First-principles data

bare (100) surface of TiN, ordered monolayer of the alcohol C10H5F17O (R-OH → RO* + ½ H2, R = 1H,1H,2H,2H-perfluorodecyl), areal density 3.74 nm⁻², 2-molecule supercell / r²SCAN+rVV10 on rev-vdW-DF2 geometries (remark: not checked against measurements) / average reaction energy per adsorbate (uncoated surface and gas as reference, negative = favourable) -2.28 eV / work function of the unfunctionalized surface 2.78 eV
bare (110) surface of RuAl, ordered monolayer of the sulfonic acid C10H5F17O3S (R-SO3H → RSO3* + ½ H2, R = 1H,1H,2H,2H-perfluorodecyl), areal density 3.19 nm⁻², 2-molecule supercell / BEEF-vdW on rev-vdW-DF2 geometries (remark: not checked against measurements; r2SCAN+rVV10's magnetism here may be an artefact) / average reaction energy per adsorbate (uncoated surface and gas as reference, negative = favourable) -2.28 eV / work function of the unfunctionalized surface 4.91 eV
bare AlN(10-10), ordered monolayer of the sulfonic acid C6H6O3S (R-SO3H → RSO3* + H*, R = phenyl, H* on a surface anion), 2.59 molecules per nm², 2 per cell / rev-vdW-DF2 (remark: not checked against measurements) / average reaction energy per adsorbate (uncoated surface and gas as reference, negative = favourable) -5.11 eV / ΔE_rxn per unit area (vs uncoated surface + gas, negative if exothermic) -13.2 eV/nm²
pristine (10-10) surface of wurtzite ZnO, ordered monolayer of the carboxylic acid C7H5F9O2 (R-COOH → RCOO* + H*, R = 1H,1H,2H,2H-perfluorohexyl, H* on a surface anion), areal density 2.39 nm⁻², 2-molecule supercell / r²SCAN+rVV10 on rev-vdW-DF2 geometries (remark: not checked against measurements) / average reaction energy per adsorbate (uncoated surface and gas as reference, negative = favourable) -3.09 eV
4H-SiC(0001), with one OH on each top Si atom, ordered monolayer of the silanetriol C6H3F5O3Si (O-H* + R-Si(OH)3 → O-Si(OH)2R* + H2O, R = pentafluorophenyl), 3.49 molecules per nm², 2 per cell / r²SCAN+rVV10 on rev-vdW-DF2 geometries (remark: not checked against measurements; on the hexagonally stacked one of this polytype's two terraces; the silanes aren't cross-linked) / average reaction energy per adsorbate (uncoated surface and gas as reference, negative = favourable) -0.51 eV
clean Ir(111), ordered monolayer of the phosphonic acid C18H39O3P (R-PO(OH)2 → RPO3H* + ½ H2, R = octadecyl), areal density 3.93 nm⁻², 1-molecule supercell / r²SCAN+rVV10 on rev-vdW-DF2 geometries (remark: not checked against measurements; a thicker slab probably binds a little more strongly) / average reaction energy per adsorbate (uncoated surface and gas as reference, negative = favourable) -2.99 eV
clean monoclinic WO3(001), ordered monolayer of the carboxylic acid C12H25NO2 (R-COOH → RCOO* + H*, R = 11-aminoundecyl, H* on a surface anion), areal density 3.69 nm⁻², 2-molecule supercell / optB88-vdW on rev-vdW-DF2 geometries (remark: not checked against measurements; protons moved, so the layer isn't quite the equation's product) / average reaction energy per adsorbate (uncoated surface and gas as reference, negative = favourable) -2.74 eV
clean Ni(111), ordered monolayer of the carboxylic acid C12H24O3 (R-COOH → RCOO* + ½ H2, R = 11-hydroxyundecyl), areal density 3.85 nm⁻², 1-molecule supercell / BEEF-vdW on rev-vdW-DF2 geometries (remark: not checked against measurements) / average reaction energy per adsorbate (uncoated surface and gas as reference, negative = favourable) -1.44 eV / work function of the unfunctionalized surface 5.28 eV
clean Ru(10-10), ordered monolayer of the thiol C8H18S (R-SH → RS* + ½ H2, R = octyl), areal density 3.49 nm⁻², 2-molecule supercell / rev-vdW-DF2 (remark: not checked against measurements) / average reaction energy per adsorbate (uncoated surface and gas as reference, negative = favourable) -2.99 eV / ΔE_rxn per unit area (vs uncoated surface + gas, negative if exothermic) -10.4 eV/nm² / work function of the unfunctionalized surface 5.04 eV
uncovered (110) surface of GeO2 with the rutile structure, ordered monolayer of the sulfonic acid C18H38O3S (R-SO3H → RSO3* + H*, R = octadecyl, H* on a surface anion), areal density 3.74 nm⁻², 2-molecule supercell / BEEF-vdW on rev-vdW-DF2 geometries (remark: not checked against measurements; sensitive to the slab's thickness) / average reaction energy per adsorbate (uncoated surface and gas as reference, negative = favourable) -2.57 eV
clean β-Ga2O3(010), ordered monolayer of the amine C8H19N (R-NH2 → RNH2*, R = octyl), areal density 1.46 nm⁻², 1-molecule supercell / rev-vdW-DF2 (remark: not checked against measurements; the uncoated surface has a lower, rebuilt form) / average reaction energy per adsorbate (uncoated surface and gas as reference, negative = favourable) -2.62 eV / ΔE_rxn per unit area (vs uncoated surface + gas, negative if exothermic) -3.8 eV/nm²
clean Cu(100), ordered monolayer of the thiol C11H25NS (R-SH → RS* + ½ H2, R = 11-aminoundecyl), areal density 5.26 nm⁻², 2-molecule supercell / r²SCAN+rVV10 on rev-vdW-DF2 geometries (remark: not checked against measurements; without the metal adatoms that real thiolates bind) / average reaction energy per adsorbate (uncoated surface and gas as reference, negative = favourable) -2.70 eV
clean W(110), ordered monolayer of the phosphonic acid C11H23O3P (R-PO(OH)2 → RPO3H* + ½ H2, R = undec-10-enyl), areal density 3.54 nm⁻², 1-molecule supercell / optB88-vdW on rev-vdW-DF2 geometries (remark: not checked against measurements) / average reaction energy per adsorbate (uncoated surface and gas as reference, negative = favourable) -3.95 eV
clean Ag(111), ordered monolayer of the thiol C7H8S (R-SH → RS* + ½ H2, R = benzyl), areal density 3.97 nm⁻², 2-molecule supercell / BEEF-vdW on rev-vdW-DF2 geometries (remark: not checked against measurements; without the metal adatoms that real thiolates bind) / average reaction energy per adsorbate (uncoated surface and gas as reference, negative = favourable) -0.70 eV
bare α-Al2O3(1-102), ordered monolayer of the carboxylic acid C19H38O2 (R-COOH → RCOO* + H*, R = octadecyl, H* on a surface anion), 2.74 molecules per nm², 2 per cell / rev-vdW-DF2 (remark: not checked against measurements) / average reaction energy per adsorbate (uncoated surface and gas as reference, negative = favourable) -4.24 eV / ΔE_rxn per unit area (vs uncoated surface + gas, negative if exothermic) -11.6 eV/nm²
bare (110) surface of NiAl, ordered monolayer of the phosphonic acid C11H25O4P (R-PO(OH)2 → RPO3H* + ½ H2, R = 11-hydroxyundecyl), areal density 4.33 nm⁻², 1-molecule supercell / optB88-vdW on rev-vdW-DF2 geometries (remark: not checked against measurements) / average reaction energy per adsorbate (uncoated surface and gas as reference, negative = favourable) -3.86 eV
bare Ti(0001), ordered monolayer of the amine C6H7N (R-NH2 → RNH2*, R = phenyl), 3.85 molecules per nm², 2 per cell / rev-vdW-DF2 (remark: not checked against measurements; r2SCAN+rVV10's magnetism here may be an artefact; not every molecule is bonded to the surface; a ring has leant over, and binds through its carbons; without spin, though the layer may be magnetic) / average reaction energy per adsorbate (uncoated surface and gas as reference, negative = favourable) -2.38 eV / ΔE_rxn per unit area (vs uncoated surface + gas, negative if exothermic) -9.2 eV/nm²
clean Au(111), ordered monolayer of the carboxylic acid C12H22O2 (R-COOH → RCOO* + ½ H2, R = undec-10-enyl), areal density 5.49 nm⁻², 2-molecule supercell / r²SCAN+rVV10 on rev-vdW-DF2 geometries (remark: not checked against measurements; without the herringbone reconstruction) / average reaction energy per adsorbate (uncoated surface and gas as reference, negative = favourable) -0.78 eV / work function of the unfunctionalized surface 5.28 eV
bare Pt(111), ordered monolayer of the phosphonic acid C18H39O3P (R-PO(OH)2 → RPO3* + H2, R = octadecyl), 5 molecules per nm², 1 per cell / r²SCAN+rVV10 on rev-vdW-DF2 geometries (remark: not checked against measurements) / average reaction energy per adsorbate (uncoated surface and gas as reference, negative = favourable) -1.44 eV / work function of the unfunctionalized surface 5.84 eV
bare Rh(111), ordered monolayer of the sulfonic acid C6H6O3S (R-SO3H → RSO3* + ½ H2, R = phenyl), 3.22 molecules per nm², 1 per cell / BEEF-vdW on rev-vdW-DF2 geometries (remark: not checked against measurements) / average reaction energy per adsorbate (uncoated surface and gas as reference, negative = favourable) -0.90 eV / work function of the unfunctionalized surface 5.37 eV
bare tetragonal SrTiO3(001), TiO2-ended, ordered monolayer of the alcohol C10H5F17O (R-OH → RO* + H*, R = 1H,1H,2H,2H-perfluorodecyl, H* on a surface anion), areal density 1.65 nm⁻², 1-molecule supercell / rev-vdW-DF2 (remark: not checked against measurements) / average reaction energy per adsorbate (uncoated surface and gas as reference, negative = favourable) -2.41 eV / ΔE_rxn per unit area (vs uncoated surface + gas, negative if exothermic) -4.0 eV/nm²
bare rutile TiO2(110), ordered monolayer of the thiol C11H24S (R-SH → RS* + H*, R = undecyl, H* on a surface anion), 5.23 molecules per nm², 2 per cell / rev-vdW-DF2 (remark: not checked against measurements; sensitive to the slab's thickness; not every molecule is bonded to the surface; protons moved, so the layer isn't quite the equation's product) / average reaction energy per adsorbate (uncoated surface and gas as reference, negative = favourable) -1.47 eV / ΔE_rxn per unit area (vs uncoated surface + gas, negative if exothermic) -7.7 eV/nm²
clean Al(111), ordered monolayer of the thiol C10H5F17S (R-SH → RS* + ½ H2, R = 1H,1H,2H,2H-perfluorodecyl), areal density 2.9 nm⁻², 1-molecule supercell / r²SCAN+rVV10 on rev-vdW-DF2 geometries (remark: not checked against measurements; a thicker slab binds a little more weakly) / average reaction energy per adsorbate (uncoated surface and gas as reference, negative = favourable) -1.91 eV
bare Ta(110), ordered monolayer of the carboxylic acid C8H8O2 (R-COOH → RCOO* + ½ H2, R = benzyl), 3.72 molecules per nm², 2 per cell / optB88-vdW on rev-vdW-DF2 geometries (remark: not checked against measurements; a carboxylate has bent over, and binds through its carbon too) / average reaction energy per adsorbate (uncoated surface and gas as reference, negative = favourable) -4.03 eV
hydroxylated monoclinic HfO2(001), with 7.6 bridging OH per nm², ordered monolayer of the silanetriol C4H12O3Si (O-H* + R-Si(OH)3 → O-Si(OH)2R* + H2O, R = butyl), 3.79 molecules per nm², 1 per cell / rev-vdW-DF2 (remark: not checked against measurements; the silanes aren't cross-linked) / average reaction energy per adsorbate (uncoated surface and gas as reference, negative = favourable) -1.29 eV / ΔE_rxn per unit area (vs uncoated surface + gas, negative if exothermic) -4.9 eV/nm²
bare (100) surface of ZrN, ordered monolayer of the amine C6H7N (R-NH2 → RNH2*, R = phenyl), areal density 3.18 nm⁻², 1-molecule supercell / BEEF-vdW on rev-vdW-DF2 geometries (remark: not checked against measurements) / average reaction energy per adsorbate (uncoated surface and gas as reference, negative = favourable) -0.83 eV / work function of the unfunctionalized surface 2.71 eV
Ge(111):H (1 H per topmost Ge), ordered monolayer of the alkene C14H28 (Ge-H* + R-CH=CH2 → Ge-CH2CH2R*, R = dodecyl), areal density 3.61 nm⁻², 1-molecule supercell / rev-vdW-DF2 (remark: not checked against measurements) / average reaction energy per adsorbate (uncoated surface and gas as reference, negative = favourable) -2.26 eV / ΔE_rxn per unit area (vs uncoated surface + gas, negative if exothermic) -8.1 eV/nm²
bare hexagonal La2O3(0001), ordered monolayer of the thiol C8H18S (R-SH → RS* + H*, R = octyl, H* on a surface anion), 3.74 molecules per nm², 2 per cell / optB88-vdW on rev-vdW-DF2 geometries (remark: not checked against measurements; includes a rearrangement of the surface) / average reaction energy per adsorbate (uncoated surface and gas as reference, negative = favourable) -2.20 eV
bare θ-TaN(0001), Ta termination, ordered monolayer of the phosphonic acid C18H39O3P (R-PO(OH)2 → RPO3H* + ½ H2, R = octadecyl), areal density 3.36 nm⁻², 1-molecule supercell / BEEF-vdW on rev-vdW-DF2 geometries (remark: not checked against measurements; the uncoated surface has a lower, rebuilt form; a packing that reacted further is lower, so the layer may not last) / average reaction energy per adsorbate (uncoated surface and gas as reference, negative = favourable) -3.72 eV
bare CoSi2(111), ending in a Si-Co-Si trilayer, ordered monolayer of the carboxylic acid C11H5F17O2 (R-COOH → RCOO* + ½ H2, R = 1H,1H,2H,2H-perfluorodecyl), areal density 2.34 nm⁻², 2-molecule supercell / r²SCAN+rVV10 on rev-vdW-DF2 geometries (remark: not checked against measurements) / average reaction energy per adsorbate (uncoated surface and gas as reference, negative = favourable) -1.96 eV / work function of the unfunctionalized surface 5.34 eV
bare (10-10) surface of GaN, ordered monolayer of the carboxylic acid C7HF5O2 (R-COOH → RCOO* + H*, R = pentafluorophenyl, H* on a surface anion), areal density 4.06 nm⁻², 2-molecule supercell / BEEF-vdW on rev-vdW-DF2 geometries (remark: not checked against measurements) / average reaction energy per adsorbate (uncoated surface and gas as reference, negative = favourable) -3.37 eV
bare (100) surface of MgO, ordered monolayer of the thiol C8H18S (R-SH → RS* + H*, R = octyl, H* on a surface anion), areal density 4.55 nm⁻², 2-molecule supercell / BEEF-vdW on rev-vdW-DF2 geometries (remark: not checked against measurements; protons moved, so the layer isn't quite the equation's product) / average reaction energy per adsorbate (uncoated surface and gas as reference, negative = favourable) -0.82 eV